First-principles data

When CsRbRe2N4F4 (space group C2) is calculated with revTPSS (remark: doubtful), the hole eff. mass (directional harmonic avg.) is 0.572 m0.
We ran r²SCAN on the (100) surface of CoPdSi2 (space group P21) (9.2 Å film) and found that its theoretical band gap Eg is 0.00 eV.
When a two-dimensional crystal of Sb4SSe2Te3 (space group No. 8) (2-layer-thick film) is calculated with r2SCAN+rVV10 (remark: doubtful), the valence band maximum below the vacuum level is 4.50 eV.
When the (100) surface plane of monoclinic AlNbO4 (11.7 Å thick) is calculated with revPBE (remark: doubtful: it includes the strain energy of another functional's geometry), the surface energy σ is 1.29 J m-2.